MGGAC run on monoclinic AuPTe [#8], +2.4% [010] uniaxial strain (remark: doubtful) finished: mean Fermi velocity = 6.660 10⁵ m/s
DFT (r2SCAN) run on monoclinic GaIn2P2As [#8] finished: volume = 24.6 Å³ per atom
r2SCAN+rVV10 run on triclinic C16H12N2O8PtS4 [#2], under an applied pressure of 2 GPa finished: mean electron effective mass = 1.12 electron masses
DFT-PBEsol run on tetragonal CdMn2Ti [#123] (remark: doubtful) finished: net magnetic moment = 0.97 μB per atom
DFT-PBEsol run on monoclinic ZnCu2GeSe3Te [#8] finished: density of states within about 0.2 eV of the Fermi level = 0.072 states/eV per atom
DFT (r2SCAN) run on cubic AsS [#216] (remark: doubtful: it includes the strain energy of another functional's geometry) finished: energy relative to the C2/c structure = 767.8 meV/atom
DFT-PBEsol run on Pd5Co2SiGe3 [P3m1], on the lattice of Ni5Co2SiGe3 finished: mean distance to the nearest neighbour = 2.312 Å, mean distance from the Pd site to its first shell of neighbours = 2.530 Å
DFT (LDA) run on C2Br3N [P21/c], at 1.5 GPa finished: mean electron effective mass = 2.69 electron masses
M05-2X run on orthorhombic TlF [#63] finished: calculated band gap = 5.06 eV
DFT (LDA) run on tetragonal Bi3Cd4Rb [#123] finished: reflectance at 589 nm = 53.74 %, refractive index at 589 nm = 3.648, extinction coefficient at 589 nm = 3.153, refractive index at 193 nm = 0.525, extinction coefficient at 193 nm = 1.593
MACE-MPA-0 (machine-learned potential) run on tetragonal Cu5Cr [#123] (remark: not the ground state) finished: bulk modulus = 126 GPa
DFT-PBEsol run on tetragonal Nb5Ta2 [#139], +2% (001) biaxial strain, out-of-plane dimension fixed finished: density of states within about 0.2 eV of the Fermi level = 1.490 states/eV per atom, energy relative to the unstrained cell = 16.27 meV/atom, mean in-plane stress, positive in tension = 7.808 GPa